Calculated properties

gaseous GaH2(NEt2) (name: (diethylamido)dihydridogallium) was studied in B2GP-PLYP-D3(BJ)//ωB97X-D3(BJ) (remark: not checked against measurements; the ion is at best metastable), where its adiabatic electron affinity EA_ad equals -0.11 eV and its vertical detachment energy of the anion equals 0.70 eV. bare amorphous InGaZnO4 was studied in PBEsol ΔSCF on r2SCAN+rVV10 geometries (remark: its lab check passed, but had no case like this; one small patch, and a learned potential made the glass; its calibration, in a metal, may not carry over), where its interior In 3d5/2 BE (depth ≈ 5 Å, vs. E_vac, one-point calibration to experiment) equals 450.19 eV, its interior Ga 2p3/2 BE (depth ≈ 5 Å, vs. E_vac, one-point calibration to experiment) equals 1122.76 eV and its interior Zn 2p3/2 BE (depth ≈ 5 Å, vs. E_vac, one-point calibration to experiment) equals 1027.00 eV. Within rev-vdW-DF2, outward diffusion of O at the Si-terminated C54-TiSi2(111) surface (axes a < b < c, 1.5 O atoms/nm², from its most stable site 2.15 to 4.3 Å deep to that up to 2.15 Å deep) (remark: not checked against measurements; the clean surface is partly reconstructed) is found to have an overall energy barrier without zero-point correction of 0.48 eV, a ΔZPE‡ of -0.03 eV and an attempt frequency ν0 (T = 300 °C) of 7.9e+12 s⁻¹. Within rev-vdW-DF2//r2SCAN+rVV10, the etch step (*NH)2(*O)Si(OH) + H2O(g) → (*NH)(*O)Si(OH)2 + *NH2 (H2O breaking the Si-N back bond) on amorphous Si2N2O surface bearing 1.7 NH2 groups, 3.4 OH groups and 3.4 NH groups per square nanometer (at the Si that starts bonded to O at 1.62, O at 1.66, N at 1.70 and N at 1.73 Å, whose 1.73 Å bond breaks, 1.18 nm² cell) (remark: r2SCAN+rVV10 missed its lab check on barriers; its edge-sharing tetrahedra may be unusually reactive; one patch of a glass that a learned potential made; one site of one small amorphous model; the surface is metastable, as it has a lower form) is found to have an activation energy from the adsorbed state of 1.40 eV, a TS energy relative to isolated reactants of 0.72 eV and a reverse activation barrier of 1.48 eV. β-Si3N4(10-10) after 3.0 exchange reactions per nm² on the bare surface, each replacing 2 N with 3 O (1.32 nm² cell) was studied in r2SCAN+rVV10 (remark: a rebuilt layer, which a real surface needn't reach; from a provisional projection; this coverage is unstable against its neighbours, or a lower structure was missed), where its back-bond strength as mean ICOHP before modification, Si–N bonds that stay intact at surface Si bonding to 1 added O equals -7.66 eV and its average Si-N back-bond ICOHP after surface modification (unbroken bonds, surface Si with 1 added O) equals -8.03 eV. GaEt3 adsorbed on Si0.5Ge0.5(100)-(2×1), with one Cl on each dimer atom (coverage 0.82 per nm², reacted: split into GaC4H10Cl (with Cl from the surface, on Cl) and C2H5 (on Ge), 1 Ga-C bond opened) was studied in HSE06-D3//r2SCAN+rVV10 (remark: not checked against measurements; one random arrangement of the alloy; other products may be lower), where its reactive adsorption energy from the gas (negative if exothermic) equals -1.63 eV. Within ωB97M-V//ωB97X-D3(BJ), the gas-phase dissociation TeH(SH)⁻ → Te(SH)⁻ + H (remark: not checked against measurements) is found to have a D(0 K) of 1.60 eV. Within PBEsol on HSE06 geometries, an interstitial W atom in m-HfO2 (charge -3, spin 1/2, about C1 symmetry, nucleus: Hf with 7 O at 2.05 to 2.24 Å, 4.4 Å from the atom with the most spin) (remark: this charge is never the stable one) is found to have a spin-up minus spin-down electron count in the atom's Voronoi cell of 0.010 electrons.